formula, system, method, remark, energy relative to the same capacitor with a film that started polar [meV per formula unit]
shorted capacitor of tetragonal (P42/nmc) ZrO2 (100) between O-ended RuO2(100) electrodes, "8 cation planes thick, clamped to the polar phase's lattice, pseudocubic indices, fourfold axis in the plane along the polar phase's long axis, rutile RuO2 strained to fit the film, single domain", RPBE on r2SCAN+rVV10 geometries, not checked against measurements; an electrode reconstructed; an interface reacted; an electrode reconstructed in the reference capacitor; the film didn't stay polar in the reference capacitor, -8